First-principles data

- MoSi$_2$N$_4$ homobilayer, layers parallel, in the stacking midway between AbBcBbA BcCaCcB and AbBcBbA CaAbAaC, at -4% biaxial strain, sites lettered from the bottom, anions in capitals: r²SCAN+rVV10 (remark: not checked against measurements) relative energy with respect to AbBcBbA BcCaCcB stacking 9.23 meV per unit cell, interlayer gap Δz between the interfacial atomic planes 3.050 Å